Relaxed structures from a DFT study of O3 adsorbed on diamond(111), with one H on each top C atom

They can include metastable forms and reference structures, such as a clean host or a free molecule. Learned potentials proposed many of the starting structures, and made any amorphous part.

A slab (C96H32O3), relaxed in r2SCAN+rVV10 with the first 48 atoms held:
131
Lattice="10.0616 0 0 -5.0308 8.7136 0 0 0 24" pbc="T T F"
H 1.258 0.726 5
H 3.773 0.726 5
H 6.288 0.726 5
H 8.804 0.726 5
H 0 2.905 5
H 2.515 2.905 5
H 5.031 2.905 5
H 7.546 2.905 5
H -1.258 5.083 5
H 1.258 5.083 5
H 3.773 5.083 5
H 6.288 5.083 5
H -2.515 7.261 5
H 0 7.261 5
H 2.515 7.261 5
H 5.031 7.261 5
C 1.258 0.726 6.101
C 3.773 0.726 6.101
C 6.288 0.726 6.101
C 8.804 0.726 6.101
C 0 2.905 6.101
C 2.515 2.905 6.101
C 5.031 2.905 6.101
C 7.546 2.905 6.101
C -1.258 5.083 6.101
C 1.258 5.083 6.101
C 3.773 5.083 6.101
C 6.288 5.083 6.101
C -2.515 7.261 6.101
C 0 7.261 6.101
C 2.515 7.261 6.101
C 5.031 7.261 6.101
C 0 0 6.615
C 2.515 0 6.615
C 5.031 0 6.615
C 7.546 0 6.615
C -1.258 2.178 6.615
C 1.258 2.178 6.615
C 3.773 2.178 6.615
C 6.288 2.178 6.615
C -2.515 4.357 6.615
C 0 4.357 6.615
C 2.515 4.357 6.615
C 5.031 4.357 6.615
C -3.773 6.535 6.615
C -1.258 6.535 6.615
C 1.258 6.535 6.615
C 3.773 6.535 6.615
C 0.001 -0.001 8.155
C 2.516 -0.001 8.154
C 5.032 -0.001 8.154
C 7.547 -0.001 8.154
C -1.257 2.178 8.154
C 1.259 2.178 8.155
C 3.774 2.178 8.154
C 6.289 2.178 8.154
C -2.514 4.356 8.154
C 0.001 4.356 8.154
C 2.516 4.356 8.155
C 5.032 4.356 8.154
C -3.772 6.535 8.155
C -1.257 6.535 8.154
C 1.259 6.535 8.154
C 3.774 6.535 8.155
C -0.002 1.453 8.67
C 2.514 1.453 8.669
C 5.029 1.453 8.669
C 7.545 1.453 8.668
C -1.259 3.631 8.669
C 1.256 3.631 8.67
C 3.772 3.631 8.669
C 6.287 3.631 8.669
C -2.517 5.81 8.67
C -0.002 5.81 8.67
C 2.514 5.81 8.67
C 5.029 5.81 8.669
C -3.775 7.988 8.67
C -1.259 7.988 8.669
C 1.256 7.988 8.668
C 3.771 7.988 8.67
C -0.001 1.452 10.215
C 2.515 1.452 10.215
C 5.031 1.451 10.214
C 7.545 1.452 10.213
C -1.259 3.631 10.215
C 1.257 3.631 10.215
C 3.773 3.631 10.215
C 6.289 3.63 10.214
C -2.516 5.809 10.215
C 0 5.81 10.215
C 2.515 5.81 10.216
C 5.03 5.809 10.215
C -3.773 7.988 10.215
C -1.258 7.988 10.214
C 1.257 7.988 10.213
C 3.772 7.988 10.215
C 1.256 0.728 10.704
C 3.772 0.727 10.705
C 6.287 0.727 10.701
C 8.801 0.728 10.705
C -0.003 2.905 10.704
C 2.514 2.905 10.704
C 5.029 2.905 10.704
C 7.544 2.905 10.704
C -1.26 5.084 10.704
C 1.255 5.084 10.704
C 3.771 5.084 10.704
C 6.287 5.083 10.704
C -2.517 7.263 10.704
C -0.002 7.264 10.705
C 2.512 7.264 10.705
C 5.028 7.263 10.704
H 1.256 0.727 11.807
H 3.778 0.724 11.806
H 6.295 0.719 11.8
H 8.792 0.73 11.807
H -0.004 2.905 11.807
H 2.514 2.904 11.807
H 5.032 2.904 11.806
H 7.541 2.897 11.806
H -1.26 5.083 11.806
H 1.255 5.086 11.807
H 3.771 5.084 11.806
H 6.287 5.081 11.806
H -2.514 7.264 11.807
H 0.002 7.271 11.806
H 2.508 7.269 11.807
H 5.028 7.263 11.806
O 5.287 0.251 13.873
O 7.001 1.615 13.879
O 5.775 1.396 14.209

A slab (C96H32O3), relaxed in r2SCAN+rVV10 with the first 48 atoms held:
131
Lattice="10.0616 0 0 -5.0308 8.7136 0 0 0 24" pbc="T T F"
H 1.258 0.726 5
H 3.773 0.726 5
H 6.288 0.726 5
H 8.804 0.726 5
H 0 2.905 5
H 2.515 2.905 5
H 5.031 2.905 5
H 7.546 2.905 5
H -1.258 5.083 5
H 1.258 5.083 5
H 3.773 5.083 5
H 6.288 5.083 5
H -2.515 7.261 5
H 0 7.261 5
H 2.515 7.261 5
H 5.031 7.261 5
C 1.258 0.726 6.101
C 3.773 0.726 6.101
C 6.288 0.726 6.101
C 8.804 0.726 6.101
C 0 2.905 6.101
C 2.515 2.905 6.101
C 5.031 2.905 6.101
C 7.546 2.905 6.101
C -1.258 5.083 6.101
C 1.258 5.083 6.101
C 3.773 5.083 6.101
C 6.288 5.083 6.101
C -2.515 7.261 6.101
C 0 7.261 6.101
C 2.515 7.261 6.101
C 5.031 7.261 6.101
C 0 0 6.615
C 2.515 0 6.615
C 5.031 0 6.615
C 7.546 0 6.615
C -1.258 2.178 6.615
C 1.258 2.178 6.615
C 3.773 2.178 6.615
C 6.288 2.178 6.615
C -2.515 4.357 6.615
C 0 4.357 6.615
C 2.515 4.357 6.615
C 5.031 4.357 6.615
C -3.773 6.535 6.615
C -1.258 6.535 6.615
C 1.258 6.535 6.615
C 3.773 6.535 6.615
C 0.001 -0.001 8.154
C 2.516 -0.001 8.154
C 5.032 -0.001 8.155
C 7.547 -0.001 8.154
C -1.257 2.178 8.154
C 1.259 2.178 8.154
C 3.774 2.178 8.154
C 6.289 2.178 8.154
C -2.515 4.356 8.154
C 0.001 4.356 8.154
C 2.516 4.356 8.154
C 5.032 4.356 8.155
C -3.772 6.535 8.155
C -1.257 6.534 8.155
C 1.259 6.534 8.155
C 3.774 6.535 8.155
C -0.002 1.453 8.669
C 2.514 1.453 8.669
C 5.029 1.453 8.67
C 7.544 1.453 8.669
C -1.26 3.632 8.668
C 1.256 3.632 8.668
C 3.771 3.632 8.669
C 6.287 3.632 8.669
C -2.517 5.81 8.67
C -0.002 5.81 8.67
C 2.514 5.81 8.67
C 5.029 5.81 8.67
C -3.775 7.988 8.67
C -1.259 7.988 8.669
C 1.256 7.988 8.67
C 3.771 7.988 8.67
C -0.001 1.454 10.215
C 2.515 1.453 10.214
C 5.03 1.453 10.215
C 7.546 1.453 10.214
C -1.258 3.631 10.213
C 1.257 3.631 10.213
C 3.772 3.631 10.215
C 6.289 3.631 10.215
C -2.515 5.809 10.216
C -0.001 5.808 10.216
C 2.514 5.809 10.216
C 5.03 5.809 10.216
C -3.774 7.989 10.215
C -1.258 7.988 10.215
C 1.257 7.988 10.215
C 3.772 7.989 10.215
C 1.256 0.728 10.705
C 3.771 0.728 10.704
C 6.287 0.728 10.704
C 8.802 0.728 10.705
C -0.002 2.907 10.701
C 2.512 2.906 10.704
C 5.029 2.906 10.704
C 7.545 2.906 10.704
C -1.26 5.083 10.706
C 1.255 5.083 10.706
C 3.771 5.084 10.704
C 6.287 5.084 10.704
C -2.518 7.262 10.704
C -0.002 7.262 10.704
C 2.513 7.262 10.704
C 5.029 7.263 10.704
H 1.259 0.734 11.806
H 3.768 0.73 11.807
H 6.289 0.73 11.807
H 8.799 0.734 11.806
H -0.002 2.919 11.8
H 2.505 2.905 11.805
H 5.029 2.906 11.806
H 7.553 2.905 11.805
H -1.257 5.075 11.807
H 1.253 5.075 11.807
H 3.77 5.082 11.807
H 6.288 5.082 11.807
H -2.517 7.263 11.807
H -0.002 7.261 11.807
H 2.513 7.263 11.807
H 5.029 7.264 11.807
O -1.095 2.663 13.874
O 1.095 2.678 13.873
O 0.005 2.074 14.198

A slab (C96H32O3), relaxed in r2SCAN+rVV10 with the first 48 atoms held:
131
Lattice="10.0616 0 0 -5.0308 8.7136 0 0 0 24" pbc="T T F"
H 1.258 0.726 5
H 3.773 0.726 5
H 6.288 0.726 5
H 8.804 0.726 5
H 0 2.905 5
H 2.515 2.905 5
H 5.031 2.905 5
H 7.546 2.905 5
H -1.258 5.083 5
H 1.258 5.083 5
H 3.773 5.083 5
H 6.288 5.083 5
H -2.515 7.261 5
H 0 7.261 5
H 2.515 7.261 5
H 5.031 7.261 5
C 1.258 0.726 6.101
C 3.773 0.726 6.101
C 6.288 0.726 6.101
C 8.804 0.726 6.101
C 0 2.905 6.101
C 2.515 2.905 6.101
C 5.031 2.905 6.101
C 7.546 2.905 6.101
C -1.258 5.083 6.101
C 1.258 5.083 6.101
C 3.773 5.083 6.101
C 6.288 5.083 6.101
C -2.515 7.261 6.101
C 0 7.261 6.101
C 2.515 7.261 6.101
C 5.031 7.261 6.101
C 0 0 6.615
C 2.515 0 6.615
C 5.031 0 6.615
C 7.546 0 6.615
C -1.258 2.178 6.615
C 1.258 2.178 6.615
C 3.773 2.178 6.615
C 6.288 2.178 6.615
C -2.515 4.357 6.615
C 0 4.357 6.615
C 2.515 4.357 6.615
C 5.031 4.357 6.615
C -3.773 6.535 6.615
C -1.258 6.535 6.615
C 1.258 6.535 6.615
C 3.773 6.535 6.615
C 0.001 -0.001 8.155
C 2.516 -0.001 8.155
C 5.032 -0.001 8.155
C 7.547 -0.001 8.155
C -1.257 2.178 8.155
C 1.259 2.178 8.155
C 3.774 2.178 8.154
C 6.289 2.178 8.154
C -2.514 4.356 8.154
C 0.001 4.356 8.155
C 2.516 4.356 8.155
C 5.032 4.356 8.154
C -3.772 6.535 8.154
C -1.257 6.535 8.154
C 1.259 6.535 8.155
C 3.774 6.534 8.154
C -0.002 1.453 8.669
C 2.514 1.453 8.67
C 5.029 1.453 8.67
C 7.545 1.453 8.67
C -1.259 3.632 8.67
C 1.256 3.632 8.67
C 3.772 3.631 8.669
C 6.287 3.631 8.668
C -2.517 5.81 8.668
C -0.002 5.81 8.67
C 2.514 5.81 8.67
C 5.029 5.81 8.669
C -3.775 7.988 8.669
C -1.259 7.988 8.669
C 1.256 7.988 8.67
C 3.772 7.988 8.669
C 0 1.452 10.215
C 2.515 1.452 10.215
C 5.03 1.453 10.215
C 7.546 1.453 10.216
C -1.259 3.631 10.215
C 1.257 3.631 10.215
C 3.773 3.631 10.214
C 6.288 3.631 10.212
C -2.516 5.809 10.213
C -0.001 5.809 10.216
C 2.516 5.809 10.215
C 5.031 5.808 10.214
C -3.773 7.987 10.215
C -1.259 7.987 10.215
C 1.257 7.988 10.215
C 3.773 7.987 10.215
C 1.256 0.727 10.704
C 3.771 0.727 10.704
C 6.286 0.728 10.704
C 8.802 0.727 10.704
C -0.002 2.906 10.704
C 2.514 2.906 10.704
C 5.029 2.907 10.705
C 7.543 2.907 10.705
C -1.261 5.084 10.706
C 1.256 5.084 10.704
C 3.772 5.084 10.705
C 6.287 5.084 10.701
C -2.518 7.261 10.704
C -0.003 7.262 10.704
C 2.514 7.262 10.704
C 5.029 7.262 10.704
H 1.257 0.725 11.807
H 3.771 0.727 11.807
H 6.286 0.729 11.807
H 8.802 0.727 11.807
H -0.003 2.907 11.807
H 2.517 2.907 11.807
H 5.033 2.914 11.806
H 7.539 2.913 11.807
H -1.27 5.086 11.807
H 1.256 5.084 11.807
H 3.778 5.08 11.807
H 6.295 5.075 11.8
H -2.52 7.254 11.806
H -0.004 7.262 11.807
H 2.515 7.261 11.807
H 5.032 7.261 11.806
O 5.33 4.559 13.871
O -3.028 5.936 13.875
O 5.812 5.704 14.214

A slab (C96H32O3, net moment 0.8 μB), relaxed in r2SCAN+rVV10 with the first 48 atoms held:
131
Lattice="10.0616 0 0 -5.0308 8.7136 0 0 0 24" pbc="T T F"
H 1.258 0.726 5
H 3.773 0.726 5
H 6.288 0.726 5
H 8.804 0.726 5
H 0 2.905 5
H 2.515 2.905 5
H 5.031 2.905 5
H 7.546 2.905 5
H -1.258 5.083 5
H 1.258 5.083 5
H 3.773 5.083 5
H 6.288 5.083 5
H -2.515 7.261 5
H 0 7.261 5
H 2.515 7.261 5
H 5.031 7.261 5
C 1.258 0.726 6.101
C 3.773 0.726 6.101
C 6.288 0.726 6.101
C 8.804 0.726 6.101
C 0 2.905 6.101
C 2.515 2.905 6.101
C 5.031 2.905 6.101
C 7.546 2.905 6.101
C -1.258 5.083 6.101
C 1.258 5.083 6.101
C 3.773 5.083 6.101
C 6.288 5.083 6.101
C -2.515 7.261 6.101
C 0 7.261 6.101
C 2.515 7.261 6.101
C 5.031 7.261 6.101
C 0 0 6.615
C 2.515 0 6.615
C 5.031 0 6.615
C 7.546 0 6.615
C -1.258 2.178 6.615
C 1.258 2.178 6.615
C 3.773 2.178 6.615
C 6.288 2.178 6.615
C -2.515 4.357 6.615
C 0 4.357 6.615
C 2.515 4.357 6.615
C 5.031 4.357 6.615
C -3.773 6.535 6.615
C -1.258 6.535 6.615
C 1.258 6.535 6.615
C 3.773 6.535 6.615
C 0.001 -0.001 8.154
C 2.516 -0.001 8.154
C 5.032 -0.001 8.154
C 7.547 -0.001 8.154
C -1.257 2.178 8.154
C 1.259 2.178 8.154
C 3.774 2.178 8.154
C 6.29 2.178 8.154
C -2.514 4.356 8.154
C 0.001 4.356 8.154
C 2.517 4.356 8.154
C 5.032 4.356 8.154
C -3.772 6.534 8.154
C -1.257 6.534 8.154
C 1.259 6.534 8.154
C 3.774 6.534 8.154
C -0.002 1.453 8.67
C 2.513 1.453 8.67
C 5.029 1.453 8.67
C 7.544 1.453 8.67
C -1.26 3.632 8.669
C 1.256 3.632 8.669
C 3.771 3.632 8.67
C 6.286 3.632 8.67
C -2.518 5.81 8.67
C -0.002 5.81 8.67
C 2.513 5.81 8.67
C 5.029 5.81 8.67
C -3.775 7.989 8.67
C -1.26 7.989 8.67
C 1.256 7.989 8.67
C 3.771 7.989 8.67
C -0.001 1.454 10.214
C 2.514 1.453 10.214
C 5.03 1.453 10.215
C 7.546 1.453 10.214
C -1.258 3.63 10.212
C 1.257 3.63 10.212
C 3.772 3.63 10.215
C 6.289 3.63 10.215
C -2.515 5.809 10.216
C -0.001 5.808 10.215
C 2.514 5.809 10.216
C 5.03 5.809 10.215
C -3.774 7.989 10.215
C -1.258 7.988 10.215
C 1.257 7.988 10.215
C 3.772 7.989 10.215
C 1.255 0.729 10.705
C 3.77 0.728 10.705
C 6.286 0.728 10.705
C 8.801 0.729 10.705
C -0.003 2.907 10.702
C 2.511 2.906 10.705
C 5.028 2.906 10.705
C 7.544 2.906 10.705
C -1.26 5.083 10.706
C 1.254 5.083 10.706
C 3.77 5.084 10.705
C 6.286 5.084 10.705
C -2.518 7.263 10.705
C -0.003 7.262 10.705
C 2.513 7.263 10.705
C 5.028 7.263 10.704
H 1.257 0.734 11.806
H 3.767 0.73 11.807
H 6.29 0.73 11.807
H 8.799 0.734 11.806
H -0.003 2.918 11.8
H 2.502 2.904 11.806
H 5.028 2.906 11.807
H 7.554 2.904 11.806
H -1.257 5.074 11.807
H 1.252 5.074 11.807
H 3.769 5.082 11.807
H 6.287 5.082 11.807
H -2.518 7.263 11.807
H -0.003 7.261 11.807
H 2.513 7.263 11.807
H 5.028 7.264 11.807
O -1.1 2.595 13.833
O 1.099 2.608 13.833
O 0.003 1.995 14.15
